First-principles data

## Ba2Pd2Bi in C2/c
r2SCAN+rVV10 results
6p orbital population per Bi atom (occupied states): 4.2
EF-referenced center of mass of the occupied Bi 6p partial DOS: -2.36 eV